DFT results

formula & case & functional & remark & coverage-induced shift of the transition-state energy from its clean-surface value, both relative to the gas phase [eV] \\
\hline
reaction Ru(MeCp)2* → Ru(cyclo[C(CH2)CHCHCHCH])(MeCp)* + H* on Ru(0001) precovered with 7.5 NH per nm² & 1.59 nm² cell & rev-vdW-DF2 & this method missed its lab check on clean surfaces' barriers; the layer has a lower arrangement that the search missed; it binds differently on the clean surface & 0.90 \\